amorphous SiO₂ with 4.1 OH/nm², band of the symmetric C-H stretch of CH3 bonded to O (2 modes per cell) at the reacting site after the step O-H* + SiPh(OMe)3 → O-SiPh(OMe)2* + MeOH, 1.5 nm² cell by DFT (PBEsol) (remark: such values missed their lab check in r2SCAN+rVV10; one small patch, and a learned potential made the glass; the product may have lower forms) -> harmonic wavenumber (intensity-weighted mean) 2926 cm-1
non-crystalline Ga-Zn oxide of metal composition Ga:Zn = 5:1, Ga atom (neighbours O at 1.89, 1.90 and 1.99 Å; nearest metal Ga at 2.97 Å; 1.96 Å from the defect) with the most spin in its sphere at an O vacancy holding one H (charge 0; as H on metal; the missing O was bonded to 2 Ga and 1 Zn; nearest metals Ga at 1.9 Å, Ga at 2.0 Å, Zn at 2.3 Å, Ga at 3.2 Å and Ga at 3.3 Å) by DFT (r2SCAN) (remark: a learned potential made the glass; it may ionize in a larger cell; this form is never the stable one in HSE06) -> net s spin on the atom (in its PAW sphere) 0.241 electrons, net p spin on the atom (in its PAW sphere) 0.142 electrons, net d spin on the atom (in its PAW sphere) -0.005 electrons
Al self-diffusion along the coincidence interface of Al(111) with N-terminated TiN(111), matched at 13:12 surface cells, rotated by 16.1°, TiN strained by -1.7% and -1.7% by RPBE (remark: the same calculation in r2SCAN missed its lab check; an idealized interface; may depend on the cell's width; the interface's composition is only metastable; the clean interface may be only metastable) -> formation energy of the Al vacancy -0.47 eV
F interstitial in amorphous In-Ga-Zn-O (In:Ga:Zn = 1:4:1), at a site where it rests at charge -1 as a fluoride ion, with F bonded to Ga at 1.90 Å, Zn at 2.01 Å, Fermi level at the conduction band minimum, against ½F2 by hybrid DFT (HSE06) (remark: a learned potential made the glass; not checked against measurements; one site in one model) -> formation energy (charge -1) -3.28 eV
the gas-phase dissociative electron attachment e⁻ + TiCl(NH3) → Ti(NH3) + Cl⁻ by CCSD(T)//ωB97X-D3(BJ) (remark: not checked against measurements; a ground state's spin is unsure) -> thermochemical threshold energy at 0 K 1.15 eV
Ru₂Si [Pnma, No. 62], free-standing 0.99 nm thick (001) film, 16 atomic layers, both faces Si-terminated and cut 0.24 Å above the next Ru layer, 300 K, current along [100] by PBEsol on rescaled r2SCAN geometries (remark: not checked against measurements) -> ballistic conductance per width (Fermi level shifted by -0.2 eV) 5.05 G₀/nm, ballistic conductance per width (Fermi level shifted by -0.1 eV) 5.39 G₀/nm, ballistic conductance per width (Fermi level shifted by +0.1 eV) 5.45 G₀/nm, ballistic conductance per width (Fermi level shifted by +0.2 eV) 5.50 G₀/nm
SiCl₃F(a) → SiCl₃(a) + F(a) on the Si-terminated (111) face of TiSi₂, Strukturbericht C54 by rev-vdW-DF2 (remark: DFT didn't follow the whole path) -> F-Si distance in the transition state (breaking bond) 1.71 Å, magnitude of the transition state's imaginary frequency (rigid slab) 42 cm-1, net Bader charge on the adsorbate in the transition state -0.46 e, zero-point correction to the forward barrier -0.03 eV
unmodified Cu₂O (111) surface, ordered monolayer of the carboxylic acid C11H5F17O2 (R-COOH → RCOO* + H*, R = 1H,1H,2H,2H-perfluorodecyl, H* on a surface anion), 2.15 molecules per nm², 2 per cell by r2SCAN+rVV10 on rev-vdW-DF2 geometries (remark: not checked against measurements; a non-stoichiometric surface may be more stable; protons moved, so the layer isn't quite the equation's product; includes a rearrangement of the surface) -> reaction energy per molecule (from the uncoated surface and the gas, negative if favourable) -2.39 eV